Within r2SCAN+rVV10, a surface O atom (bonded to 3 Hf, and to Zn of the adsorbate; 1.9 Å below the adsorbate-free surface's top heavy atom) beside the adsorbed product of the step O-H* + ZnEt2 → O-ZnEt* + C2H6 on hydroxylated m-HfO₂(1̄11) surface with terminal OH, bridging OH and H₂O coverages of 2.3, 2.3 and 2.3 nm⁻² (coverage 0.76 × 10¹⁴ cm⁻²) (remark: the product may have lower forms) is found to have a shortest bond length O-Hf of 2.09 Å, a longest bond length O-Hf of 2.26 Å and a bond length O-Zn (to the adsorbate) of 2.27 Å.